DFT results

* organosilicate glass (SiCOH) with two methyl groups to three Si (modelled as Si27C18O45H54), reaction Si-CH3 + CH3OH → Si-OCH3 + CH4 of one molecule with one Si-CH3 bond, mean over 3 typical bonds: r2SCAN+rVV10 (remark: barely checked against measurements; the glass is a bond-switching model; probably about 0.2 eV too low, to judge by coupled cluster on molecules) transition-state energy (relative to the free gas and the empty glass) 1.74 eV, activation barrier (from the molecule's lowest state beside the bond) 2.07 eV
* NbCl4 on the Si-terminated (10-12) surface of NbSi2: detailed balance with unit sticking on RPBE//rev-vdW-DF2 (remark: the same calculation in rev-vdW-DF2 missed its lab check on binding energies) log10 of the desorption rate constant in s⁻¹ (200 °C) 6.2, log10 of the desorption rate constant in s⁻¹ (300 °C) 8.4, log10 of the desorption rate constant in s⁻¹ (400 °C) 9.8
* wurtzite aluminum nitride [P63mc, #186], B_Al-N_i pair, charge +3, atom: B with 3 N at 1.45 to 1.48 Å, part of the defect: r2SCAN meta-GGA Bader charge of B (ground state) 2.19 e
* a-Ga-Zn-O (cation ratio Ga:Zn = 1:2), Zn atom (bonded to 4 O; 2.42 Å from the defect) at interstitial H (charge -1; as a hydroxyl; nearest metals Zn at 2.4 Å, Ga at 2.4 Å, Zn at 2.4 Å, Zn at 2.7 Å and Zn at 2.7 Å): HSE06 on r2SCAN geometries (remark: such values missed their lab check; a learned potential made the glass; metals trap two of the electrons, and in HSE06 such forms are almost never as stable as charge +1) quadrupole coupling C_Q of ⁶⁷Zn -12.7 MHz
* ruthenium [P63/mmc, #194], Au solute atom at the (0001) surface, unreconstructed vicinal (01-19) surface, close-packed A-type step (square microfacet), alternating A and B steps, average terrace width 10.5 Å, one Au per 8.1 Å of step length: RPBE on rescaled PBEsol geometries (remark: not checked against measurements; a single point with large forces left, so relaxing it would change the energy) binding energy to the step (from its best terrace site to its best step site, positive if it gathers at steps) 0.33 eV, change in the step energy per length (on moving the Au from the terrace to the step) -41 meV/Å, log10 of the ratio of its best step site's occupancy to its best terrace site's (dilute Boltzmann estimate at 25 °C) 5.6, log10 of the ratio of its best step site's occupancy to its best terrace site's (dilute Boltzmann estimate at 200 °C) 3.6, log10 of the ratio of its best step site's occupancy to its best terrace site's (dilute Boltzmann estimate at 400 °C) 2.5
* WO(OH)* → WO2* + H* on W(110): rev-vdW-DF2 (remark: this method missed its lab check) activation barrier from the adsorbed reactant 0.68 eV
* HF adsorption on OH- and H-covered Si(100)-2×1, one OH and one H per dimer, all OH on the same side of the row, adsorbed without dissociation, 0.85/nm²: RPA@PBEsol//r2SCAN+rVV10 (remark: not checked against measurements) adsorption energy (negative if bound) -0.57 eV
* one F atom replacing one O atom in amorphous In-Ga-Zn oxide (In:Ga:Zn atomic ratio 1:1:2), at an O site with original bond lengths of 1.88 and 1.88 Å (Zn–O) and 2.08 Å (In–O): HSE06 hybrid DFT (remark: a learned potential made the glass; not checked against measurements; one site in one model; may include the glass's own relaxation; includes a lasting rearrangement of the glass) transition level below conduction band (+1/-1) -0.74 eV
* B-tantalum pentoxide, Ir_Ta: HSE06 hybrid DFT distance from the Ir atom to its nearest neighbour, O (charge +1) 1.79 Å, displacement of the Ir atom from the lattice site (charge +1) 0.13 Å, distance from the Ir atom to its nearest neighbour, O (charge 0) 1.79 Å, displacement of the Ir atom from the lattice site (charge 0) 0.13 Å, distance from the Ir atom to its nearest neighbour, O (charge -1) 1.90 Å, displacement of the Ir atom from the lattice site (charge -1) 0.17 Å
* HZO [Pc, #7], Ga_Hf-H_i pair, polar orthorhombic phase, Hf and Zr in alternate (001) planes, charge 0, C1 symmetry, local vibrational mode: the 2nd highest of 2, a bend or wag of H across its bond to O: r2SCAN meta-GGA share of the mode's kinetic energy (on the defect's H) 0.95, share of the mode's kinetic energy (on an O 0.98 Å from the defect's H) 0.03
* the reaction SiHF3* → SiF3* + H* on Ni/Si-terminated NiSi(010) (axes b < a < c): r2SCAN+rVV10//rev-vdW-DF2 (remark: the same calculation in rev-vdW-DF2 missed its lab check) activation barrier from the adsorbed reactant 0.03 eV, energy of the transition state relative to the gas-phase reactant -0.56 eV
* saddle point for Al(CH3)3 + Si(OCH3)(OSiH3)3 → Al(OSi(OSiH3)3)(CH3)2 + C2H6 on the gas-phase potential energy surface, singlet path; second reactant: a molecular model of a methoxy group; surface modeled: silica: ωB97X-D3(BJ) Al-C distance (breaking bond) 2.09 Å, Al-C Mayer bond order (breaking bond) 0.71, C-O distance (breaking bond) 2.18 Å, C-O Mayer bond order (breaking bond) 0.22, Al-O distance (forming bond) 1.80 Å, Al-O Mayer bond order (forming bond) 0.69
* V_O defect in the TiN(001)–a-HfO2–TiN(001) sandwich, distance to the outermost electrode plane 7.0 Å, interface 1, in am-HfO2, coordination 3 Hf, sheet density 8.6×10¹³ cm⁻²: HSE06 hybrid DFT (remark: one site in one model; includes a wider rearrangement of the stack; not checked against measurements) formation energy at the electrode's Fermi level (against O2 molecules) 6.50 eV, scavenging energy to move this site's O into the electrode (negative if favourable) (between the electrode's inner atoms) 8.17 eV, scavenging energy to move this site's O into the electrode (negative if favourable) (in a vacancy of N that the electrode already has) 2.48 eV, energy to move this site's O to the nearer interface (negative if favourable) 2.51 eV
* TiN (100), bare, reaction RuCp2 → C10H9Ru* + H* (by C-H scission, on the surface's metal atoms; RuCp2 = bis(cyclopentadienyl)ruthenium) at a full inhibitor layer of butanal (bound by butanal → C4H7O* + ½ H2; 5.6 per nm²), surface cell area 1.78 nm², p = 10 Pa: transition-state theory on optB88-vdW//r2SCAN+rVV10 (remark: not checked against measurements; from a constrained structure, not a true saddle; the final products' energy is unknown; with estimated vibrations) log10 of the net rate per site in s⁻¹, ignoring competing reactions (150 °C) -57.9, log10 of the net rate per site in s⁻¹, ignoring competing reactions (250 °C) -46.8, log10 of the net rate per site in s⁻¹, ignoring competing reactions (350 °C) -39.2
* cubic diamond (carbon), Ga_C, BTE-RTA, T = 300 K, q = -1, n_def = 1e20 cm⁻³, carrier-phonon scattering not included: r2SCAN + T-matrix and Boltzmann transport (remark: this method missed its lab check on dopants that give free carriers) phonon frequency (below which 50% of the heat is carried) 6.5 THz, phonon mean free path (below which 50% of the heat is carried) 220 nm
* single CO2 molecule on a free-standing nanoporous h-BN monolayer (one N and its three nearest neighbours removed, 6 pore-edge atoms substituted by O): transition-state theory on r2SCAN+rVV10 (remark: not checked against measurements; rough, by a factor of ten or more; no tunnelling) log10 of the rate of crossing the barrier through the sheet in s⁻¹ (per opening, from the gas at 1 bar, 25 °C) -1.1, log10 of the prefactor for crossing the barrier through the sheet in s⁻¹ (per opening, from the gas at 1 bar, 25 °C) 4.3, log10 of the rate of crossing the barrier through the sheet in s⁻¹ (per opening, from the gas at 1 bar, 400 °C) 2.5, log10 of the prefactor for crossing the barrier through the sheet in s⁻¹ (per opening, from the gas at 1 bar, 400 °C) 4.9
* gas-phase dissociative electron attachment e⁻ + PHEt → PH⁻ + C2H5: r2SCAN-D4//ωB97X-D3(BJ) (remark: not checked against measurements) thermochemical threshold energy at 0 K 1.60 eV
* amorphous phase of In-Ga-Zn-O with 3:1:2 cation stoichiometry, O atom (bonded to 2 In and 1 Ga; to 2 In, 1 Ga and 1 Zn without the defect; 3.66 Å from the defect) at an O vacancy (charge +2; the missing O was bonded to 1 In, 1 Ga and 2 Zn; nearest metals Zn at 2.6 Å, Zn at 2.9 Å, Ga at 3.1 Å, In at 3.1 Å and In at 3.4 Å): HSE06 on r2SCAN geometries (remark: such values missed their lab check; a learned potential made the glass; includes a lasting rearrangement of the glass) quadrupole coupling C_Q of ¹⁷O 3.44 MHz
* CsCl-type NiAl(110) / 6.9 F atoms nm⁻² / CsCl-type NiAl(110), sequence from the lowest layer up, close-packed atomic rows parallel to each other: PBEsol + Landauer transport (remark: the same calculation in r2SCAN missed its lab check on sharp joins of pure metals; an idealized interface; a lower structure may exist) specific resistance 1.02 fΩ m², mean electron reflection probability 51.2 %, Landauer conductance per area 0.5028 ×10¹⁵ S/m²
* Hf [P63/mmc], Si on Hf's site at the I2 stacking fault on (0001): PBEsol on r2SCAN geometries (remark: not checked against measurements) segregation energy (on the site nearest the fault plane, negative if bound) -0.352 eV
* clean RuAl(110) slab, Mo atom (in Cl4Mo; bonded to 4 Cl, and to 2 Ru and Al of the surface) of reacted MoCl5 (split into Cl4Mo (on Al and Ru) and Cl (on Al and Ru)), at a coverage of 1.00/nm²: PBEsol ΔSCF on r2SCAN+rVV10 geometries (remark: not checked against measurements; other products may be lower; about the mean of a spin-split line; less sure for a transition metal in a compound) core-level Mo 3d5/2 binding-energy shift (relative to Mo bonded to 6 C in gaseous hexacarbonylmolybdenum, after adding the adsorbate-free surface's work function) -1.69 eV
* amorphous Si3N4 with 4.3 NH2 and 4.3 NH per nm², MoCl5 adsorbed on a full inhibitor layer of trichloro(propyl)silane (bound by Si(nPr)Cl3 + H* → SiC3H7Cl2* + HCl; 2.6 per nm²), 1.16 nm² cell: transition-state theory on r2SCAN+rVV10 (remark: not checked against measurements; one patch of a glass that a learned potential made; the slab has a lower form; with estimated vibrations) Arrhenius activation energy of molecular desorption (400 °C) 0.61 eV, log10 of the prefactor of molecular desorption in s⁻¹ (400 °C) 16.5, log10 of the rate constant of molecular desorption in s⁻¹ (250 °C) 10.6, log10 of the rate constant of molecular desorption in s⁻¹ (400 °C) 11.9, log10 of the rate constant of molecular desorption in s⁻¹ (550 °C) 12.8
* interstitial H in amorphous In-Ga-Zn oxide (In:Ga:Zn = 3:1:1), 32 sampled sites that can trap electrons, Fermi level at the conduction band minimum: HSE06 hybrid DFT (remark: a learned potential made the glass) share of sites whose stable charge is +1 100 %
* Ca/Si co-substituted wurtzite AlN with cation-site fractions of 8.33% Ca and 8.33% Si, zero stress, single Al40Ca4Si4N48 SQS, lowest-energy unconstrained switching path found, 48 f.u. reversed: DFT (PBEsol) (remark: not checked against measurements) switching barrier 76.1 meV per formula unit
* gaseous Al(acac)2, name: bis(acetylacetonato)aluminium: ωB97M-V//ωB97X-D3(BJ) (remark: a ground state's spin is unsure; spin-contaminated) change in the anion's energy on relaxing from the neutral's geometry -0.34 eV
* gaseous MoOCl(OtBu)⁺, doublet, cation of: (tert-butoxo)chlorooxomolybdenum: ωB97X-D3(BJ) Hirshfeld spin population on the Cl atom 0.03, Hirshfeld spin population on the tert-butoxo ligand 0.04
* Rh surface vacancy on MnP-structured RhSi(101) with mixed Rh–Si termination, outermost atoms shifted to the lowest-energy configuration found without enlarging the as-cut cell: RPBE + transition-state theory with r2SCAN vibrations (remark: the same calculation in r2SCAN missed its lab check on pure metals' adatoms; a lower path may exist) log10 of the defect's own diffusion coefficient in cm²/s at 300 °C (across [010]) -20.6, log10 of the surface mass-transport diffusivity δD in cm³/s at 100 °C (across [010], stoichiometric crystal) -53.8, log10 of the surface mass-transport diffusivity δD in cm³/s at 300 °C (across [010], stoichiometric crystal) -38.0, log10 of the surface mass-transport diffusivity δD in cm³/s at 400 °C (across [010], stoichiometric crystal) -33.6
* hydrogen-passivated silicon (001) 2×1 surface at −1.5% strain parallel to the surface, neutral C atom on Si's site, in-plane supercell area 2.29 nm²: RPBE//r2SCAN+rVV10 (remark: r2SCAN+rVV10 missed its lab check) segregation energy from the ninth atomic layer to the top atomic layer (negative if favourable) -0.87 eV, segregation energy from the ninth atomic layer to the second atomic layer (negative if favourable) -0.52 eV, segregation energy from the ninth atomic layer to the third atomic layer (between the dimer rows) (negative if favourable) 0.33 eV, segregation energy from the ninth atomic layer to the third atomic layer (under a dimer row) (negative if favourable) -0.55 eV, segregation energy from the ninth atomic layer to the fourth atomic layer (between the dimer rows) (negative if favourable) 0.24 eV, segregation energy from the ninth atomic layer to the fourth atomic layer (under a dimer row) (negative if favourable) -0.41 eV
* transition state of the gas-phase protolysis MoO2Cl2 + (CH3)2NNH2 → MoO2(CH3N(CH3)NH)Cl + HCl, reaction path with spin multiplicity 1: ωB97X-D3(BJ) Mo-Cl distance (breaking bond) 3.31 Å, Mo-Cl Mayer bond order (breaking bond) 0.19, H-N distance (breaking bond) 1.21 Å, H-N Mayer bond order (breaking bond) 0.48, Mo-N distance (forming bond) 2.11 Å, Mo-N Mayer bond order (forming bond) 0.99
* the gas-phase ligand exchange Ti(CH3)Cl3 + AlH3 → TiHCl3 + AlH2(CH3): ωB97M-V//ωB97X-D3(BJ) (remark: not checked against measurements) reaction enthalpy at 298 K 13.2 kJ/mol, Gibbs energy of reaction at 100 °C and 1 bar 4.0 kJ/mol, Gibbs energy of reaction at 200 °C and 1 bar 1.9 kJ/mol, Gibbs energy of reaction at 300 °C and 1 bar 0.0 kJ/mol, Gibbs energy of reaction at 400 °C and 1 bar -1.9 kJ/mol
* reaction Ir(acac)(CO)2* → Ir(acac)(CO)* + CO* on Si-terminated IrSi(011) (axes b < a < c) precovered with 6.4 Cl per nm², 1.57 nm² cell, acac: acetylacetonate: rev-vdW-DF2 (remark: this method missed its lab check on clean surfaces' barriers; the surface itself rearranges; the layer rearranges into a higher form than its reference, and a lower one may exist) activation barrier from the adsorbed reactant 0.30 eV, energy of the transition state relative to the gas-phase reactant -0.94 eV, energy of the transition state less that on the clean surface, both relative to the gas 1.36 eV
* polar orthorhombic Hf0.5Zr0.5O2 with Ge substituting for 6.25% of the cations, (111) thin film under +1% epitaxial strain, equal biaxial, one Hf15Zr15Ge2O64 SQS supercell, single-domain, Cartesian 1 along the longest lattice vector of the polar cell, 3 along +P with fluorite as the zero of polarization: DFT-LDA (remark: not checked against measurements) elastic constant C11 328 GPa, elastic constant C22 383 GPa, elastic constant C33 385 GPa, elastic constant C23 134 GPa, elastic constant C13 105 GPa, elastic constant C12 129 GPa